Computed values

MS1 gives trigonal Al6P2As3Sb (P3m1) a mean electron effective mass of 0.41 electron masses.

Hartree-Fock gives K2CaZrS4 (P2/m) a shear modulus (Hill average) of 28.12 GPa, a Young's modulus (Hill average) of 68.96 GPa, a Poisson's ratio (Hill average) of 0.226, a longitudinal speed of sound in a polycrystal of 5.538 km/s and a transverse speed of sound in a polycrystal of 3.295 km/s.

DFT (PBEsol) predicts that tetragonal GaPO4 (I-4) has a formation energy of -2.21 eV per atom. When GaPO4 (trigonal, P3121) is measured, the formation enthalpy is -1413 kJ/mol.

hybrid DFT (HSE06) predicts that cubic NbInPb2O6 (Fm-3m) has a calculated smallest direct gap of 3.722 eV.

rev-vdW-DF2 gives monoclinic PtSe2 (C2/m) a density of states within about 0.4 eV of the Fermi level of 0.228 states/eV per atom.

DFT (r2SCAN) predicts that monoclinic Ca2OBrI (C2/m) has a hole mass (harmonic mean over directions) of 0.892 m_e.

PET-OMAD-S (machine-learned potential) gives orthorhombic AlW (Pmma) a formation energy of 0.05 eV per atom.

SCAN+rVV10 gives trigonal HfLiSe2 (P-3m1) a volume of 19.3 Å³ per atom.